DFT results

Formula	System	Theory	Remark	Result
a free-standing (010) film of 6 cation layers cut from polar orthorhombic (Pca21) HfO2	polar axis c, with 3 H2O taken up on each face per 26 Å² cell	HSE06 on r2SCAN+rVV10 geometries	this method missed its lab check; some molecules are loosely bound and turn easily; sensitive to the arrangement of H; the k-mesh can miss a band edge	ionisation potential from the bulk valence band maximum at the higher-vacuum-level face 7.27 eV; bulk-based ionization potential (IP) of the surface with lower E_vac 7.22 eV
cleavage of chain-like *C6 into 2 *CCC on the (211) facet of Rh	chain-C6: a chain of bare carbon atoms	harmonic transition-state theory on RPBE//rev-vdW-DF2	-	log10 k_fwd (s⁻¹) at 200 °C -1.1; log10 k_fwd (s⁻¹) at 300 °C 1.5; log10 k_fwd (s⁻¹) at 400 °C 3.3; log10 of the reverse rate constant in s⁻¹ at 300 °C, per site at unit coverages -0.2
amorphous HfO2 on amorphous In3GaZn2O8	Zn atom (bonded to 3 O at 1.98 to 2.13 Å and 1 Ga at 2.48 Å; 3.0 Å from the defect's centre; 1.3 Å into the amorphous In3GaZn2O8 from the interface) at an O vacancy with added H (charge +1; 0.4 Å into the amorphous HfO2 from the interface) in a stack	HSE06 hybrid DFT	one small model of the interface; atoms move off their sites; the passivant doesn't stay bonded at the defect	ground-state intrinsic atomic orbital (IAO) charge on the zinc atom 1.36 e
N vacancy near the interface of Si₃N₄ on polar GaN surfaces	depth 1.2 Å in a-Si₃N₄ from interface 1 with the Ga face (0001) of GaN, site with 1 Ga and 2 Si neighbours	HISS	one site in one model; shallow levels aren't counted	q(EF = E_VBM), GaN 3 e; q(EF = E_CBM), GaN -1 e